Simulation summary

## aqueous-phase breaking of the Si-H bond of SiH(OH)2-H by the F⁻ ion, 3 further explicit waters, etchant at 1 mol/L, associative path
r²SCAN-D4/SMD//B3LYP-D4 results
remark: this method missed its lab check
Gibbs energy of activation at 25 °C taken as the largest increase from the reactants or any preceding minimum: 57.1 kJ/mol
log10(k_Eyring/s⁻¹) per bond at 25 °C with 1 mol/L etchant: 2.8

## regular Ge–Ge bond with 2 extra H near the interface of Ge(001) capped by GeO2 (model 2), 0.0 Å into the Ge from interface 1
HSE06 results
remark: one site in one model; shallow levels aren't counted; the defect moves or rebonds away from this site
most stable charge state over the full Ge bandgap: 0.00 e

## attack of aqueous HF on SiH(SiH3)2–H (molecular model of Si) with Si–H bond rupture, 2 further explicit waters, etchant at 1 mol/L, associative path
DLPNO-CCSD(T)/CBS//B3LYP-D4 plus ωB97M-V/SMD solvation results
remark: this method missed its lab check
reactant-complex free energy at 25 °C, referenced to the free reactants: 30.9 kJ/mol
ΔG‡(TS1) relative to separated reactants (Si–F formation + 2 H transfers, 25 °C): 134.4 kJ/mol
relative Gibbs energy of the intermediate adduct (25 °C, separated reactants taken as zero): 128.4 kJ/mol
ΔG of the product complex vs. separated reactants (25 °C): -28.2 kJ/mol

## ferroelectric o-phase (Pca21) ZrO2 (111) layer between two grounded Ru (0001) contacts, 6 cation planes thick, hcp Ru strained to fit the film, abrupt single-domain model, polarization counted from cubic fluorite, with 1 O removed for each outermost cation at its top interface, polarized toward the top interface
PBEsol on r²SCAN+rVV10 geometries results
remark: not checked against measurements; includes any change in the interface's reconstruction
uncorrected reaction energy for oxygen loss from the stoichiometric interface, referred to O2 at 0 K: 4.00 eV per O removed

## silicon (100) surface in the 2×1 reconstruction with one fluorine atom bonded to each dimer atom, C atom (in C9H17HfN2; bonded to H, 2 C and Hf; one of 5 alike) of reacted HfCp(NMe2)3 (split into C9H17FHfN2 (with F from the slab, with no bond to the surface) and C2H6N (on Si)), coverage 0.85 per nm²
r²SCAN+rVV10 results
remark: other products may be lower
internuclear distance of the carbon-hydrogen bond: 1.08 Å
shortest C–C bond: 1.41 Å
longest C–C bond length: 1.42 Å
internuclear distance of the carbon-hafnium bond: 2.52 Å
vertical offset Δz from the highest non-H atom of the pre-adsorption surface: 4.0 Å

## BP (space group F-43m) doped with Ge to 2.7×10²¹ cm⁻³ (6.25% substitution of B), periodic array of neutral dopants, at the undoped r2SCAN lattice, no spin-orbit coupling
r2SCAN results
remark: the same calculation in HSE06 missed its lab check
calculated band-gap change ΔEg for jellium electron doping of the pure host to the same carrier concentration: -0.020 eV
m*_opt (undoped host + jellium, same electron concentration): 0.443 mₑ
unscreened plasma frequency of the undoped host with the same number of electrons in a jellium background: 2.89 eV

## gaseous BMe2(Me-amd), name: (N,N'-dimethylacetamidinato)dimethylborane
B2GP-PLYP-D3(BJ)//ωB97X-D3(BJ) results
remark: not checked against measurements; the ion is at best metastable; a dipole-bound anion wouldn't show in this basis
adiabatic electron affinity: -0.77 eV

## a-Ga-Zn-O (cation ratio Ga:Zn = 1:1), O atom (neighbours Ga at 1.82 Å (which has 4 O), Ga at 1.85 Å (3 O), Zn at 1.90 Å (4 O); 3.31 Å from the defect) at an O vacancy holding one H (charge 0; as H on metal; the missing O was bonded to 3 Ga; nearest metals Ga at 1.9 Å, Ga at 2.0 Å, Ga at 2.4 Å, Zn at 2.9 Å and Zn at 3.4 Å)
HSE06 on r²SCAN geometries results
remark: not checked against measurements; a learned potential made the glass; it may ionize in a larger cell; this form is never the stable one in HSE06
one-third of the trace of the ¹⁷O hyperfine tensor: -108 MHz
smallest-magnitude principal value of the ¹⁷O hyperfine tensor: -100 MHz
principal value of A(¹⁷O) with the second-largest magnitude: -101 MHz
principal ¹⁷O hyperfine coupling constant of largest magnitude: -122 MHz

## N_O near the SiO2/GaN polar-face interfaces, 1.2 Å into the amorphous SiO2 from interface 2, the N face, (000-1), of GaN against SiO2, at a site bonded to 2 Si
HSE06 results
remark: one site in one model; a metastable level; this method missed its lab check
Fermi level position above the GaN VBM where the stable charge state changes between 0 and -1: 1.72 eV
depth of the (0/-1) level below the GaN conduction band minimum: 1.49 eV
thermodynamic charge-state transition energy (0/-1) measured from the valence band top of amorphous SiO2: 2.76 eV
trap level (0/-1) below EC of a-SiO2: 4.71 eV

## 6-layer WS2 in the AbA/BcB/AbA/BcB/CaC/BcB stacking order, sites lettered from the bottom, anions in capitals
r²SCAN+rVV10 results
remark: not checked against measurements
interlayer binding energy per interface: 22.39 meV/Å²

## H_i in a-Sn-Zn-O (Sn:Zn = 1:1), 155-atom sample no. 5
DD-PBE0 + transition-state theory with r²SCAN prefactors results
remark: a learned potential made the glass; the activation energy is too high, to judge by measurements on In-Ga-Zn oxides
diffusion activation energy of the defect (charge state +1, 100–400 °C): 1.18 eV
log₁₀(D₀ / cm² s⁻¹) for charge state +1, 100–400 °C: -1.8

## InAlP2 (P-4m2) with Se on 3.12% of the P sites (6.8×10²⁰ cm⁻³), ordered alloy, periodic array of neutral dopants, at the undoped r2SCAN lattice, no spin-orbit coupling
LAK on r²SCAN geometries results
remark: the same calculation in HSE06 missed its lab check
calculated band-gap change ΔEg for jellium electron doping of the pure host to the same carrier concentration: 0.001 eV

## reaction Rh(CH3C(O)CHC(CH2)O)(cod)* → Rh(cod)* + CH3C(O)CHC(CH2)O* on Rh(100), cod: 1,5-cyclooctadiene
harmonic transition-state theory on r²SCAN+rVV10//rev-vdW-DF2 results
remark: the same calculation in rev-vdW-DF2 missed its lab check on barriers; the saddle has no imaginary mode on a rigid slab; the barrier may be too low, as DFT didn't follow the whole path
log10 of the reverse rate coefficient in s⁻¹ per surface site at 300 °C, for unit coverages of the reacting species: 6.3

## bare, unpassivated amorphous HfO2, C atom (in C2H5O; bonded to 3 H and C) of reacted EtOH (split into C2H5O (on Hf) and H (on O)), coverage 0.84 per nm²
r²SCAN ΔSCF on r²SCAN+rVV10 geometries results
remark: its lab check passed, but had no case like this; one small patch, and a learned potential made the glass; other products may be lower
C 1s binding energy (referenced to the vacuum level of the adsorbate-free surface, calibrated to one measured line): 290.22 eV

## hydroxylated (101) surface of α-cristobalite SiO2, 4.9 OH nm⁻², all single silanols, reaction O-H* + Sb(NMe2)3 → O-Sb(NMe2)2* + HNMe2 (first ligand exchange), 1.63 nm² cell
transition-state theory on HSE06-D3(BJ)//r²SCAN+rVV10 results
remark: r2SCAN+rVV10 missed its lab check on barriers; a barrierless path may exist
log10 of the rate coefficient in s⁻¹ for crossing the barrier out of the adsorbed state at 100 °C: 10.4
log10 of the rate coefficient in s⁻¹ for crossing the barrier out of the adsorbed state at 200 °C: 10.7
log10 of the rate coefficient in s⁻¹ for crossing the barrier out of the adsorbed state at 300 °C: 10.9
log10 of the rate coefficient in s⁻¹ for crossing the barrier out of the adsorbed state at 400 °C: 11.1

## wz-ZnO(10-10) surface, modified from bare by replacing O with 2 F (6.0 nm⁻²), recoil ejection of ZnF from the surface, kick along the outward normal to the group ZnF as a whole with ligands that it shared with its neighbours, which has 1 Zn-O, 2 Zn-F and 1 F-Zn bonds to the surface and whose Zn lies 0.75 Å below the highest atom, 1.34 nm² cell at 0 K, one trajectory after a recoil of 12.09 eV
r²SCAN molecular dynamics results
remark: may be off, as the trajectory didn't conserve energy well
polar angle of the ZnF2 flight direction upon escape from the surface: 25 °
lateral KE of the ejected ZnF2 as it comes clear: 0.24 eV
internal kinetic energy of ZnF2 at the moment of escape: 0.46 eV
E_kin of the slab at the instant the ejected ZnF2 clears the surface: 2.31 eV
max. displacement in the slab as the ZnF2 group gets clear: 4.19 Å

## perovskite-type SrZrO3 with 2 Bi and 1 vacancy, both on the Sr sublattice, per 8 formula units, lowest arrangement found, stress-free, space group Pm, pseudocubic axes a ≤ b ≤ c
PBEsol results
remark: not checked against measurements; includes local shifts around the defects
mean Zr polar displacement along the a axis: 0.000 Å
mean polar off-centring of zirconium along the b axis: 0.024 Å
average polar displacement of Zr along c: 0.049 Å

## bixbyite In2O3, As at the O position, net spin 1 μB at charge +4 and 0 μB at charge +3
HSE06 results
remark: it has rearranged away from the named sites; one charge is never the lowest (negative U); the host also self-traps holes; such energies were too low in their lab check
vertical emission energy for recombination of a valence band hole with the defect in charge state +3: 0.48 eV
vertical valence-band-to-defect transition energy, initial charge +4: 2.38 eV

## bare tetragonal SrTiO3(001), TiO2-ended, ordered monolayer of the carboxylic acid C13H26O2 (R-COOH → RCOO* + H*, R = dodecyl, H* on a surface anion)
r²SCAN+rVV10 on rev-vdW-DF2 geometries results
remark: this kind of calculation missed its lab check
packing density with the lower energy per molecule (3.3 vs. 4.95): 3.30 molecules/nm²

## TiN(100) with one N at 2.1 Å depth replaced by Hf, Hf relaxes off the site
rev-vdW-DF2 results
remark: this method missed its lab check on pure metals; metastable, as a structure with a displaced host atom lies over 1 eV lower
energy to substitute Hf for N, with Hf from Hf(s) and N released as gaseous NH3 minus 3/2 H2: 11.72 eV
segregation energy E_seg with respect to the same type of site at a depth of 4.3 Å (negative if this site is favoured): 0.44 eV

## Sn_2 on Ru(0001) with 1 ML of H in fcc hollows, lowest form found, unreacted with the surface
r²SCAN+rVV10 results
remark: this method missed its lab check
Eb/n relative to isolated gas-phase atoms (positive = bound): 3.64 eV

## atomic I adsorbed on Ru/Si-terminated CsCl-type RuSi(110) precovered with 2.1 tmm per nm², 0.97 nm² cell, tmm: trimethylenemethane
rev-vdW-DF2 results
nearest-neighbour I_ads–Ru_surf distance: 2.78 Å

## P-4m2 GaAlAs2 doped with 1.4×10²¹ cm⁻³ Si (12.5% of the Ga sites), ordered alloy, periodic array of neutral dopants, at the undoped r2SCAN lattice, no spin-orbit coupling
LAK on r²SCAN geometries results
remark: the same calculation in HSE06 missed its lab check
calculated shift in bandgap energy from the undoped to the doped crystal (host-like band edges): -0.110 eV

## monoclinic O2Zr, complex formed by Al at the Zr position and an O vacancy defect, charge 0, spin 1/2, on the O site with 3 Zr at a mean 2.09 Å, about C1 symmetry, nucleus: Al with 5 O at 1.84 to 2.02 Å, part of the defect, 4.39 Å from the atom with the most spin
DD-PBE0 on HSE06 geometries results
remark: the isotropic part lacks core polarization
a_iso(²⁷Al): 23.1 MHz
²⁷Al dipolar hyperfine coupling b (A∥ = a_iso + 2b): 1.82 MHz

## antipolar orthorhombic (Pbca) Hf0.5Zr0.5O2 with Ba on 3.12% of the cation sites and compensating vacancies on 1.56% of the O sites, clamped to the polar phase's (001) plane at -1% biaxial strain, in its own lowest orientation, one quasi-random Zr16Hf15BaO63 cell
r²SCAN+rVV10 results
effective coordination number of Ba: 7.2
mean bond distance of Ba to its bonded neighbours: 2.609 Å
effective coordination number of Hf: 6.7
mean bond distance of Hf to its bonded neighbours: 2.123 Å
effective coordination number of Zr: 6.7
mean bond distance of Zr to its bonded neighbours: 2.141 Å

## beta-N4Si3 in No. 176, Pb at the Si position, charge -1, spin 1/2, about Cs symmetry, nucleus: Si with 4 N at 1.66 to 1.76 Å, 3.22 Å from the atom with the most spin, mean of 2 alike
PBEsol on HSE06 geometries results
remark: this charge is never the stable one
spin-up minus spin-down electron count in the atom's Voronoi cell: 0.008 electrons

## COOH* → CO2* + H* on η2-CuAl(001) (Al/Cu-terminated, axis convention b < c < a)
rev-vdW-DF2 results
TS O···H distance (bond cleavage): 1.24 Å
modulus of the imaginary harmonic frequency of the transition structure on a rigid slab: 1269 cm⁻¹
net charge on the adsorbate at the saddle point (Bader partitioning): -1.51 e
ZPE correction to the forward barrier: -0.20 eV

## short-circuited RuO2(100)/Hf0.5Zr0.5O2(001)/RuO2(100) capacitor with a polar Pca2_1 film and O-terminated electrodes, 8 cation planes thick, ordered alloy, rutile RuO2 strained to fit the film, abrupt single-domain model, polarization counted from cubic fluorite, with 1/2 N added for each outermost cation at its top interface, polarized away from the top interface, planes counted from the interface that the polarization points away from
r²SCAN+rVV10 results
remark: not checked against measurements
layer-projected DOS at the Fermi energy, cation layer 7: 0.0025 per eV per cation
layer-projected DOS at the Fermi energy, cation layer 8: 0.050 per eV per cation

## tetragonal CNTi2 in No. 141, Ge at the N position, an ordered alloy
optB86b-vdW on r²SCAN geometries results
remark: not checked against measurements
dissolution energy of Ge with bulk Ge and N2 as reference states: 6.36 eV

## hydroxylated (0001) surface of α-Al2O3 at a bridging OH coverage of 15.3 nm⁻², band of the O-H stretch of hydrogen-bonded OH bonded to two Al (one mode per cell) at the reacting site after the step O-SiMe3* + Al2Me6 → O-Al2Me5* + SiMe4 (earlier: SiMe3(NMe2) binds at O-H and loses NMe2 as HNMe2), 1.4 nm² cell
PBEsol results
remark: not checked against measurements; the product may have lower forms
IR intensity per cell with the field normal to the surface: 210 km/mol

## Al on Zn's site near the interface of amorphous Al2O3 on amorphous InGaZn4O7, 0.0 Å into the amorphous Al2O3 from interface 2, at a site bonded to 3 O, Fermi level at the VBM of amorphous InGaZn4O7, against fcc Al and hcp Zn
r2SCAN results
remark: one site in one model; not checked against measurements
formation energy (q = +1): -4.17 eV

## bare Mo(211) following bromine adsorption, 4.1 × 10¹⁴ cm⁻² Br added, reaction HBr(g) → Br(surface) + 1/2 H2(g), 0.97 nm² cell
RPBE//r²SCAN+rVV10 results
remark: r2SCAN+rVV10 missed its lab check; r2SCAN+rVV10's magnetism here may be an artefact
mean reaction energy between zero coverage and this coverage: -2.22 eV